First-principles data

crystal  case  theory  remark  result
an isolated pair of neutral B and N atoms  lowest electronic state found, spin-unrestricted  scalar-relativistic MP2  less sure, as one determinant describes the pair poorly; unlike r2SCAN's  net number of unpaired electrons at 0.15 Å 2
two-atom system of uncharged Sr and Y in free space  lowest-energy state found, separate α and β spatial orbitals  scalar-relativistic CCSD(T)  unlike r2SCAN's  net number of unpaired electrons at 1 Å 1; net number of unpaired electrons at 3 Å 3
two-atom system of uncharged Cs and W in free space  lowest-energy state found, separate α and β spatial orbitals  scalar-relativistic MP2  unlike r2SCAN's  net number of unpaired electrons at 1.3 Å 1
an isolated pair of neutral Si and Kr atoms  lowest electronic state found, spin-unrestricted  scalar-relativistic LDA  unlike r2SCAN's  net number of unpaired electrons at 0.6 Å 2; net number of unpaired electrons at 0.7 Å 2